Simulation summary

We ran r²SCAN+rVV10 on a surface Si atom (bonded to H, 2 Si and 4 Ti; level with the adsorbate-free surface's top heavy atom) beside adsorbed atomic H on bare, unpassivated (001) surface of the C54 polymorph of TiSi2 (coverage 0.64 × 10¹⁴ cm⁻²) (remark: the thin slab distorts; the surface is metastable, as it has a lower form) and found that its Si–H bond length is 1.66 Å, its minimum Si–Si bond length is 2.53 Å, its longest Si–Si bond is 2.59 Å, its length of the shortest silicon–titanium bond is 2.61 Å and its distance from Si to its farthest bonded Ti neighbor is 2.97 Å.

When orthorhombic NiZrSi (space group Pnma, orthorhombic) (relaxed using the r2SCAN functional, b the shortest axis and c the longest) is calculated with DFT-PBEsol, the v_F (Fermi-surface average) is 2.38 ×10⁵ m/s.

We ran r²SCAN ΔSCF on r²SCAN+rVV10 geometries on an F atom (in F5W; bonded to W, and to Hf of the surface; F-W 2.10 Å, F-surface Hf 2.13 Å; one of 2 alike) of the adsorbed product of the step O-H* + WF6 → O-WF5* + HF on hydroxylated monoclinic HfO2(-111), with 2.3 terminal OH and 2.3 bridging OH per nm² (coverage 0.76 per nm²) (remark: its lab check passed, but had no case like this; the product may have lower forms) and found that its fluorine 1s ionisation energy referred to the adsorbate-free surface's vacuum level after calibration against a single measured line is 689.87 eV.

We ran optB88-vdW//rev-vdW-DF2 on the reaction Pt(Cp)* → Pt* + (Cp)* on Si-terminated PtSi(011) (axes b < a < c) (remark: this method puts whole depositions too far uphill) and found that its reaction energy relative to isolated adsorbed species, without coadsorbate interactions is 0.40 eV.